Calculated properties

formula & system & theory & remark & activation energy relative to the separately adsorbed reactants [eV] \\
\hline
IrCl₃* + Zn* → IrCl₂* + ZnCl* on Ir(111) (15.5 Zn/nm² precoverage) & in-plane cell area 1.03 nm² & optB88-vdW//rev-vdW-DF2 & the same calculation in rev-vdW-DF2 missed its lab check on clean surfaces' barriers; it may split as it lands; the path may rise further; the barrier may be too low, as DFT didn't follow the whole path; only an estimate, as no saddle converged; the top lies below the separated reactants or products & -0.67 \\